First-principles data

We ran r²SCAN on O15 Sc16 (space group R-3m) and found that its elastic constant C11 is 308 GPa, its elastic constant C12 is 106 GPa, its elastic constant C13 is 129 GPa, its elastic constant C33 is 291 GPa, its elastic constant C44 is 112 GPa and its elastic constant C14 is 19.8 GPa.

When Cl6 K1 Mo1 Sr1 (space group P-31c) is calculated with r²SCAN+U+rVV10, the CBM effective mass is 21.00 m0.

We ran r²SCAN on Bi1 Pd15 Zn4 (space group P4/mmm) and found that its reflectivity (450 nm) is 61 %, its reflectivity (550 nm) is 64 %, its reflectivity (633 nm) is 62 % and its reflectivity (650 nm) is 63 %.

We ran r²SCAN on K1 Nb1 O5 Sr2 (space group Immm) and found that its r2SCAN band gap without spin-orbit coupling is 3.29 eV.